Calculations on an O atom (bonded to 2 In and 2 Zn; 2.99 Å from the defect) at an O vacancy holding one H (charge -1; as H on metal; the missing O was bonded to 2 Ga and 1 Zn; nearest metals In at 2.0 Å, In at 2.1 Å, In at 2.4 Å, Ga at 2.8 Å and Ga at 3.5 Å) in InGaZnO$_{4}$ (amorphous) with DFT-r2SCAN (remark: not checked against measurements; a learned potential made the glass; it may ionize in a larger cell; metals trap two of the electrons, and in HSE06 such forms are almost never as stable as charge +1; without the cell's charged background, about 0.2 eV higher per unit of positive charge; with the core hole its sign may differ) yield a ΔE$_{B}$(O 1s, initial state) with respect to the pristine-film O average of 0.08 eV and a change in the atom's initial-state O 1s binding energy on introducing the defect of -0.03 eV.